First-principles data

the Si/Ti-terminated (131) surface of C54-structured TiSi2 containing one Hf-on-Si point defect at a depth of 4.6 Å (axes a < b < c) was studied in rev-vdW-DF2, where its perpendicular height of hafnium measured from the outermost atoms of the clean surface equals -4.54 Å, its Δr(Hf) relative to the lattice site equals 0.04 Å, its d_min(Hf–Ti) equals 2.66 Å, its d_min(Hf–Si) equals 2.68 Å, its q_Bader(Hf) equals 0.83 e and its Δr_max (host atoms) equals 0.19 Å.

Within rev-vdW-DF2, one hafnium atom incorporated on the silicon sublattice of TiSi at 0.7 Å below the Si/Ti-terminated (210) face (axes b < c < a) is found to have a perpendicular height of hafnium measured from the outermost atoms of the clean surface of -0.13 Å, a Δr(Hf) relative to the lattice site of 0.55 Å, a d_min(Hf–Si) of 2.55 Å, a d_min(Hf–Ti) of 2.60 Å, a q_Bader(Hf) of 0.08 e and a Δr_max (host atoms) of 0.19 Å.